Pd solute at the hcp Ru Σ7 (0001) twist grain boundary, Γ = 1/1.33 atoms/nm²
functional: RPBE
remark: the same calculation in r2SCAN missed its lab check
solute segregation energy to the lowest-energy site from a substitutional site in bulk Ru (negative if bound): -0.41 eV